First-principles data

- tetragonal GaZr4Sn3Te4 (space group P-42m): r²SCAN formation energy per atom -0.81 eV/atom
- orthorhombic CoTiSbO6 (space group Cmm2): r2SCAN+U modulus of elasticity in shear 124 GPa, Young's modulus 315 GPa
- triclinic LiCaYMg3N4 (space group P1): r2SCAN+rVV10 magnetic moment 0.00 μ_B/atom
- tetragonal AlHfSbO6 (space group P42nm): r²SCAN bulk elastic modulus 221 GPa
- Y12Co5Al (space group Immm): r²SCAN mean atomic volume 24.7 Å³ per atom
- cubic Ni6PtSb (space group Fm-3m): r²SCAN crystallographic density D_x 11.28 g/cm^3, decomposition energy (negative if stable) 48 meV/atom
- orthorhombic CsLiAl4Sb2Te4 (space group Imm2): optB86b-vdW mean atomic volume 31.9 Å³ per atom
- hexagonal W3MoS8 (space group P-6m2): r2SCAN+rVV10 modulus of elasticity in shear 42 GPa, Young's modulus 103 GPa
- hexagonal Ni6ZnGa5 (space group P6/mmm): r²SCAN modulus of elasticity in shear 68 GPa, Young's modulus 177 GPa
- rhombohedral CaGe(BO3)2 (space group R-3): r²SCAN bulk elastic modulus 143 GPa
- tetragonal LiGdSi2N4 (space group I-4): r²SCAN crystallographic density D_x 5.14 g/cm^3, decomposition energy (negative if stable) 37 meV/atom, cohesive energy per atom 5.66 eV/atom
- cubic Hf16Ni31CdAl16 (space group I-43m): r²SCAN calculated E_gap 0.00 eV
- monoclinic LiMg3NiO5 (space group Cm): r2SCAN+U magnetic moment 0.00 μ_B/atom
- orthorhombic KTaB2O6 (space group Cmc21): GGA-PBEsol crystallographic density D_x 3.67 g/cm^3, decomposition energy (negative if stable) 101 meV/atom
- orthorhombic RbPbBr3 (space group Cmcm): HSE calculated minimum direct band gap 3.64 eV, calculated fundamental gap including spin–orbit effects 2.75 eV
- rhombohedral Bi12Se19 (space group R-3m): r2SCAN+rVV10 mean atomic volume 28.8 Å³ per atom